DFT results

U9B2N9 (Cmmm, #65) was studied in r2SCAN, where its relative volume expansion due to spin polarization equals 4.17 % and its unit-cell deformation ΣM between spin-polarised and non-spin-polarised structures equals 1.74 %.